{"compound": "Ir(acac)(CO)2* → Ir(CO)2* + acac* on Ir(211) with 7.7 O per nm² preadsorbed", "system": "1.82 nm² cell, acac: acetylacetonate", "method": "rev-vdW-DF2", "remark": "this method missed its lab check on clean surfaces' barriers", "apparent activation energy relative to the gas-phase reactant [eV]": -0.60, "ΔΔE_TS (covered − clean, each vs. gas phase) [eV]": 3.70}
{"compound": "reaction ScCp2Cl* → Sc(cyclo[CCHCHCHCH])CpCl* + H* on Al/Sc-terminated Al3Sc(111) precovered with 6.9 Cl per nm²", "system": "supercell area of 2.03 nm²", "method": "RPBE//rev-vdW-DF2", "remark": "any barrier to entering the layer is left out", "apparent activation energy relative to the gas-phase reactant [eV]": 2.51}
{"compound": "reaction HCOOH* → HCO* + OH* on Ru(0001) precovered with 3.1 Me-amd per nm²", "system": "1.59 nm² cell, Me-amd: N,N'-dimethylacetamidinate", "method": "r²SCAN+rVV10//rev-vdW-DF2", "remark": "the same calculation in rev-vdW-DF2 missed its lab check on clean surfaces' barriers; any barrier to entering the layer is left out", "apparent activation energy relative to the gas-phase reactant [eV]": -0.30}
{"compound": "HCOOH* → HCOO* + H* on Mo(321) precovered with 10.8 F/nm²", "system": "supercell area of 1.11 nm²", "method": "optB88-vdW//rev-vdW-DF2", "remark": "the same calculation in rev-vdW-DF2 missed its lab check on clean surfaces' barriers; any barrier to entering the layer is left out", "apparent activation energy relative to the gas-phase reactant [eV]": 0.03}
{"compound": "the reaction SiH3N(CH3)2* → SiH2N(CH3)2* + H* on Si-terminated NbSi2(10-12) precovered with 16.3 F per nm²", "system": "1.53 nm² cell", "method": "rev-vdW-DF2", "remark": "this method missed its lab check on clean surfaces' barriers; the layer has a lower arrangement that the search missed; the surface itself rearranges; the layer rearranges into a higher form than its reference, and a lower one may exist; may include a further rebuilding of the surface", "apparent activation energy relative to the gas-phase reactant [eV]": 0.40}
{"compound": "cyclo[CH2CHCHCH2CHCHCHCH](ads) → cyclo[CCH2CHCHCHCHCH2CH](ads) + H(ads) over Al/Cu-terminated θ-CuAl2(101)", "method": "rev-vdW-DF2", "remark": "this method missed its lab check", "apparent activation energy relative to the gas-phase reactant [eV]": 0.01}
{"compound": "reaction Hf(CH3)2Cp2* → Hf(CH3)2(Cp)* + (Cp)* on Hf/N-terminated HfN(100)", "method": "r²SCAN+rVV10//rev-vdW-DF2", "remark": "the same calculation in rev-vdW-DF2 missed its lab check; the saddle is mainly another motion than the bond's breaking", "apparent activation energy relative to the gas-phase reactant [eV]": -0.47}
{"compound": "MoOCl4(a) → MoCl4(a) + O(a) on Si-terminated t-MoSi2(112) predosed to a coverage of 7.3 H atoms/nm²", "system": "supercell area of 1.24 nm²", "method": "optB88-vdW//rev-vdW-DF2", "remark": "the same calculation in rev-vdW-DF2 missed its lab check on clean surfaces' barriers; the barrier may be too high, as the path starts above the reactants' lowest state; the surface itself rearranges; the layer rearranges into a higher form than its reference, and a lower one may exist; any barrier to entering the layer is left out", "apparent activation energy relative to the gas-phase reactant [eV]": -1.20}